Compound; Symmetry; Case; Functional; Result
tetragonal ordered TaGe0.5Si1.5; P4mm, no. 99; spin-orbit: if heavy; the bands' velocities (r²SCAN, with PBEsol's spin-orbit correction); bare plasma frequency from the r2SCAN functional, after any correction for spin-orbit effects 5.59 eV
trigonal HgMoAsPSe2; P3m1, no. 156; treated as non-magnetic; r²SCAN+rVV10; "ρ 6.90 g/cc; cohesive energy per atom 3.47 eV atom⁻¹"
PbCu2O2; C2/c; temperature: 300; HSE06; "lattice contribution to the thermal conductivity at room temperature, maximum over all directions (Boltzmann transport, HSE06) 4.42 W/m·K; orientation-averaged phonon thermal conductivity at room temperature excluding phonon-isotope scattering (BTE with the HSE06 hybrid functional) 3.50 W/m·K; relative contribution of four-phonon processes to the scattering of heat-carrying modes at room temperature, from the Boltzmann transport equation with HSE06 13.2 %; MFP below which phonons contribute 50% of κ_lat at room temperature (HSE06, BTE) 27.4 nm; lattice thermal conductivity along the a axis at room temperature from the Boltzmann transport equation with HSE06 3.05 W/m·K; HSE06-BTE κl ∥ b at room temperature 3.20 W/m·K"
orthorhombic MgTi2N3; Fddd, no. 70; -; r2SCAN; "ρ 4.68 g/cc; signed distance to the hull of all other phases (positive above) -1 meV atom⁻¹; cohesive energy per atom 5.94 eV atom⁻¹; density of states at the Fermi energy 0.29 per eV per atom"
trigonal Mg4Cd2SeS5; P3m1, no. 156; -; r2SCAN; "ρ 3.22 g/cc; signed distance to the hull of all other phases (positive above) 28 meV atom⁻¹; cohesive energy per atom 3.54 eV atom⁻¹"
cubic LiMg6AlO8; Fm-3m, no. 225; (100) slab; r²SCAN+rVV10; surface energy 1.2 J/m2
trigonal GeSiBr; P-3m1, no. 164; -; rev-vdW-DF2; "ρ 3.84 g/cc; signed distance to the hull of all other phases (positive above) 41 meV atom⁻¹"
Ga3S4; P-3m1; -; r2SCAN; "ρ 3.76 g/cc; signed distance to the hull of all other phases (positive above) 162 meV atom⁻¹; cohesive energy per atom 3.55 eV atom⁻¹; density of states at the Fermi energy 0.47 per eV per atom"
tetragonal Ti4NbTe4; I4/m, no. 87; -; vdW-DF-cx; mean atomic volume 21 Å^3/atom
Ca3GaN; Pm-3m; spin-orbit: if heavy; r2SCAN; "minimum over directions of the phonon-limited resistivity ρ at room temperature (r2SCAN, with SOC correction if any) 37.01 micro-ohm cm; resistivity along the most resistive direction divided by that along the least resistive (r²SCAN, any spin-orbit correction included) 1.00; phonon-limited resistivity at 77 K from the Ziman formula (r2SCAN, including any spin-orbit correction) 6.90 micro-ohm cm; r2SCAN phonon-limited temperature coefficient of resistivity α at room temperature with any correction for spin-orbit coupling 0.356 % per K; Drude relaxation time at room temperature (r2SCAN, with any spin-orbit correction) 9.9 fs; bare plasma frequency from the r2SCAN functional, after any correction for spin-orbit effects 3.65 eV"
CaMgZn2O4; Pmn21; -; r2SCAN; mean atomic volume 13 Å^3/atom
tetragonal Mg2HgZnSe4; I-42m, no. 121; -; r²SCAN+rVV10; magnetic moment 0.0 μ_B/atom